Computed values

1. aqueous [Ta(C6H12NO3)(OH)2], distorted octahedral, singlet, ligand bound by 3 alcohol O and 1 amine N; ligand, in any protonation state: triethanolamine: ωB97M-V/SMD//B3LYP-D4 with no outer waters IAO partial charge of Ta 1.94 e, intrinsic atomic orbital charge on the triethanolamine ligand -1.08 e, average net charge per OH⁻ ligand from IAO population analysis -0.43 e, most positive H atomic charge (IAO) 0.417 e